Computed values

PBEsol+D3(BJ) gives Al<sub>2</sub>Ga<sub>4</sub>P<sub>3</sub>As<sub>3</sub> in #6 (remark: doubtful) an electron band mass of 0.19 m₀. PBEsol gives CuK<sub>4</sub>RbSb<sub>2</sub> in #166 an electron band mass of 0.19 m₀. PBEsol predicts that YLaSiN<sub>2</sub>O<sub>2</sub> in #156 (in the LaYCN<sub>2</sub>O<sub>2</sub> lattice) has an electron band mass of 0.37 m₀. vdW-DF2 gives TlRb<sub>4</sub>H<sub>5</sub> in #166 an electron band mass of 0.75 m₀.